Calculated properties

Crystal	Space group	Functional	Bulk modulus B<sub>0</sub> [GPa]
Mo3 Re3 Tc2 Zr4	P-6m2	DFT-PBEsol	234
Ti6Ni17Si7	Fm-3m	DFT (r2SCAN)	217